Calculated properties

Electrons in Ag2SiTe2Se (space group Cmc2_1) was studied in r2SCAN + spin-orbit coupling (remark: The undoped crystal's own electrons and holes change the coefficient by 10 μV/K or more up to 10¹⁸ per cm³ at 900 K, and the second set's often at heavier doping and lower temperature too. Those values hang on the gap, and on giving electrons and holes the same relaxation time. r2SCAN usually makes a gap too narrow. HSE06 gives these bands a gap of 1.03 eV), where its Seebeck coefficient at room temperature and a carrier concentration of 1e+18 cm⁻³ equals -254 μV/K, its Seebeck coefficient at room temperature and a carrier concentration of 1e+19 cm⁻³ equals -99 μV/K, its Seebeck coefficient at room temperature and a carrier concentration of 1e+20 cm⁻³ equals -73 μV/K and its Seebeck coefficient at room temperature and a carrier concentration of 1e+21 cm⁻³ equals -48 μV/K.

Within HSE06 + spin-orbit coupling, electrons in NbCu2KS4 (space group Ama2) is found to have a (PF/τ)_max (300 K) of 17 ×10¹⁰ W/(m K² s), a (PF/τ)_max (600 K) of 24 ×10¹⁰ W/(m K² s) and a (PF/τ)_max (900 K) of 24 ×10¹⁰ W/(m K² s).